DFT results

PBEsol run on α-cristobalite SiO2(101) with 4.9 single silanols per nm², band of the antisymmetric Hf-Cl stretch of Cl bonded to Hf (one mode per cell) at the reacting site after the step Mg-O-H* + HfCl4 → Mg-O-HfCl3* + HCl (earlier: MgCp2 binds at O-H and loses Cp as CpH, then H2O replaces the grafted group's Cp with OH, releasing CpH), 1.6 nm² cell (remark: such values missed their lab check in r2SCAN+rVV10; the product may have lower forms; less sure, as it couples to atoms that were held) finished: harmonic vibrational wavenumber ν̃ = 383 cm^-1
LDA on r²SCAN+rVV10 geometries run on wurtzite Al0.67Sc0.33N(0001) film sandwiched between Ti-terminated TiN(111) electrodes under short-circuit conditions, 8 cation planes thick, ordered alloy with zigzag chains of the rarer cation, rock-salt TiN strained to fit the film, abrupt single-domain model, polarized from bottom to top, with one N vacancy in the layer of cation plane 6 from the bottom, one per 55 Å², neutral cell (remark: not checked against measurements; the electrode is strained by up to 5.6%) finished: uncorrected E_form per vacancy with μ set by N2 at 0 K = 4.58 eV
PBEsol ΔSCF on HSE06 geometries run on HfO2 on Si(001), Si atom (bonded to 4 Si at 2.41 to 2.54 Å; 0.8 Å from the defect's centre; 4.0 Å into the Si from the interface) at a Si vacancy (charge -1; spin moment 1 μB; 4.6 Å into the Si from the interface) in a stack (remark: atoms' shifts narrowly missed their lab check; one small model of the interface; the mean of any spin-split line; atoms move off their sites; the frozen core made Si's shifts 12% too large in test molecules) finished: Si 2p binding energy shift with respect to the average in the interior of defect-free silicon = 0.22 eV
RPBE on rescaled r²SCAN geometries run on zirconium disilicide (ZrSi2) (space group Cmcm), freestanding (001) thin film (t = 0.73 nm), 4-monolayer film, J ∥ [1-10], 300 K (remark: not checked against measurements) finished: Sharvin conductance per unit width with EF shifted by -0.2 eV = 4.30 G₀/nm, Sharvin conductance per unit width with EF shifted by -0.1 eV = 4.99 G₀/nm, Sharvin conductance per unit width with EF shifted by +0.1 eV = 4.38 G₀/nm, Sharvin conductance per unit width with EF shifted by +0.2 eV = 3.89 G₀/nm